surface-fluorinated wurtzite ZnO(10-10), θ(F) = 11.9 nm⁻², ligand transfer F* + SiF3Cl → Cl* + SiF4, which hands Cl to a top Zn atom (originally bonded to 4 F and 1 O), 1.34 nm² cell
functional: RPBE//r2SCAN+rVV10
remark: not checked against measurements; the surface is metastable, as it has a lower form
adsorption energy before reaction (negative if bound): 1.69 eV
ΔE_rxn (separated reactants → separated products, lowest-energy surface configuration found): -0.84 eV

hydroxylated α-Al2O3(0001), with 15.3 bridging OH per nm², reaction O-AlMe(OiPr)* + N2O → O-Al(OMe)(OiPr)* + N2 (oxidant's insertion; following O-H* + AlMe2(OiPr) → O-AlMe(OiPr)* + CH4; the grafted Al is bonded to one O and one OH of the surface), 1.37 nm² cell
functional: rev-vdW-DF2//r2SCAN+rVV10
remark: not checked against measurements
reactant adsorption energy (negative if bound): -0.34 eV
final-state energy with the by-product desorbed, referenced to the isolated reactants: -3.05 eV
reaction energy from isolated reactants to adsorbed products (before desorption): -3.23 eV
ΔE_des (gaseous product): 0.19 eV

α-quartz SiO2(0001) with a geminal silanol density of 9.7 nm⁻², etch step (*O)SiF3 + ClF3(g) → *OClF2 + SiF4(g) (ClF3 breaking the last Si-O back bond; once the site has reacted with 1 HF), 1.44 nm² cell
functional: HSE06-D3(BJ)//r2SCAN+rVV10
remark: not checked against measurements
reactant adsorption energy (negative if bound): -0.33 eV
ΣE(isolated products) − ΣE(isolated reactants): 0.35 eV
reaction energy ΔE at the most favourable site found (isolated reactants to isolated products): -0.28 eV
reaction energy from separated reactants to adsorbed products: 0.03 eV

β-Si3N4(0001) with 6.0 NH2 and 6.0 NH per nm², reaction Al-N-H* + BCl3 → Al-N-BCl2* + HCl (next cycle's ligand exchange; following N-H* + AlMe3 → N-AlMe2* + CH4 and then N-AlMe2* + NH3 → N-AlMe(NH2)* + CH4 and then N-AlMe(NH2)* + NH3 → N-Al(NH2)2* + CH4; the grafted Al is bonded to one N and two NH2 of the surface), 1.50 nm² cell
functional: RPBE//r2SCAN+rVV10
remark: not checked against measurements
reactant adsorption energy (negative if bound): -1.20 eV
final-state energy with the by-product desorbed, referenced to the isolated reactants: -0.53 eV
ΔE_rxn (separated reactants → separated products, best site found): -0.62 eV
reaction energy from isolated reactants to adsorbed products (before desorption): -0.42 eV
ΔE_des (gaseous product): -0.10 eV